Simulation summary

r2SCAN+rVV10 predicts that Tl2Y2S3O (Pm) ((001) plane strained biaxially by +2%, remaining dimensions unchanged) has an orientationally averaged effective hole mass (harmonic average) of 0.446 m_0.